First-principles data

MgMn2Cl6 (Pnnm)
functional: a study of an altermagnet's splitting in HSE06 (with r2SCAN+U's k-mesh correction)
HSE06-calculated average altermagnetic (AM) splitting of opposite-spin bands: 0.082 eV

Li2RhO3 (C2/m)
functional: a test of r2SCAN's magnetic order (no splitting calculated)
HSE06-calculated average altermagnetic (AM) splitting of opposite-spin bands: 0.000 eV

VOCl2 (Imm2)
functional: a test of r2SCAN's magnetic order (no splitting calculated)
HSE06-calculated average altermagnetic (AM) splitting of opposite-spin bands: 0.000 eV

Mn2TlSbTe (P3m1)
functional: a test of r2SCAN's magnetic order (no splitting calculated)
HSE06-calculated average altermagnetic (AM) splitting of opposite-spin bands: 0.000 eV

Li3RuO4 (P2/c)
functional: a test of r2SCAN's magnetic order (no splitting calculated)
HSE06-calculated average altermagnetic (AM) splitting of opposite-spin bands: 0.000 eV

double perovskite Ca2FeOsO6 (P21/c)
functional: a study of an altermagnet's splitting in HSE06 (with r2SCAN's k-mesh correction)
HSE06-calculated average altermagnetic (AM) splitting of opposite-spin bands: 0.046 eV

Co2O(SO4) (C2/m)
functional: a test of r2SCAN's magnetic order (no splitting calculated)
HSE06-calculated average altermagnetic (AM) splitting of opposite-spin bands: 0.000 eV

CsNb6I11 (P6322)
functional: a study of an altermagnet's splitting in HSE06 (with r2SCAN+rVV10's k-mesh correction)
remark: from a coarse k-mesh
HSE06-calculated average altermagnetic (AM) splitting of opposite-spin bands: 0.007 eV

V2O3 (C2/c)
functional: a test of r2SCAN+U's magnetic order (no splitting calculated)
HSE06-calculated average altermagnetic (AM) splitting of opposite-spin bands: 0.000 eV

Mn2OF2 (Pna21)
functional: a study of an altermagnet's splitting in HSE06 (with r2SCAN+U's k-mesh correction)
HSE06-calculated average altermagnetic (AM) splitting of opposite-spin bands: 0.015 eV

KMnF3 (I4/mcm)
functional: HSE06
HSE06-calculated average altermagnetic (AM) splitting of opposite-spin bands: 0.000 eV

NiFeO2(OH)2 (Fdd2)
functional: a test of r2SCAN+U's magnetic order (no splitting calculated)
HSE06-calculated average altermagnetic (AM) splitting of opposite-spin bands: 0.000 eV

CaFe2O4 (Fd-3m)
functional: a test of r2SCAN+U+rVV10's magnetic order (no splitting calculated)
HSE06-calculated average altermagnetic (AM) splitting of opposite-spin bands: 0.000 eV

CoMn2O5(OH) (Pmn21)
functional: a test of r2SCAN+U's magnetic order (no splitting calculated)
HSE06-calculated average altermagnetic (AM) splitting of opposite-spin bands: 0.000 eV

KFeTaN3 (Cc)
functional: a test of r2SCAN+rVV10's magnetic order (no splitting calculated)
HSE06-calculated average altermagnetic (AM) splitting of opposite-spin bands: 0.000 eV

NaCoF4 (P21/c)
functional: a test of r2SCAN+U's magnetic order (no splitting calculated)
HSE06-calculated average altermagnetic (AM) splitting of opposite-spin bands: 0.000 eV

KCuMnF6 (C2/c)
functional: a test of r2SCAN's magnetic order (no splitting calculated)
HSE06-calculated average altermagnetic (AM) splitting of opposite-spin bands: 0.000 eV

LuFeO3 (R3c)
functional: a study of an altermagnet's splitting in HSE06 (with r2SCAN's k-mesh correction)
remark: from a coarse k-mesh
HSE06-calculated average altermagnetic (AM) splitting of opposite-spin bands: 0.033 eV

TlCuMnS2 (Cc)
functional: a study of an altermagnet's splitting in HSE06 (with r2SCAN's k-mesh correction)
remark: from a coarse k-mesh
HSE06-calculated average altermagnetic (AM) splitting of opposite-spin bands: 0.084 eV

LiFeI4 (P-42c)
functional: a study of an altermagnet's splitting in HSE06 (with r2SCAN+rVV10's k-mesh correction)
HSE06-calculated average altermagnetic (AM) splitting of opposite-spin bands: 0.057 eV

MnAsO2(OH) (Cc)
functional: HSE06
HSE06-calculated average altermagnetic (AM) splitting of opposite-spin bands: 0.058 eV

FeCrO2(OH)2 (Fdd2)
functional: a test of r2SCAN's magnetic order (no splitting calculated)
HSE06-calculated average altermagnetic (AM) splitting of opposite-spin bands: 0.000 eV

Dy3CoGaS7 (P63)
functional: a test of r2SCAN's magnetic order (no splitting calculated)
HSE06-calculated average altermagnetic (AM) splitting of opposite-spin bands: 0.000 eV

CuMn2Ge2O6(OH)4 (P21/c)
functional: a study of an altermagnet's splitting in HSE06 (with r2SCAN's k-mesh correction)
remark: from a coarse k-mesh
HSE06-calculated average altermagnetic (AM) splitting of opposite-spin bands: 0.093 eV